{"formula": "ZrTiNbN3", "sg": "I4mm", "xc": "mBEEF", "density of states within about 0.4 eV of the Fermi level [states/eV per atom]": 0.425}
{"formula": "Cu2SiO4", "sg": "I-42d, No. 122", "case": "-0.8% biaxial strain parallel to (001)", "xc": "MS-B86bl", "density of states within about 0.4 eV of the Fermi level [states/eV per atom]": 0.354, "spin polarisation near the Fermi level [%]": -73.02, "largest spin moment on one atom [μB]": 0.695}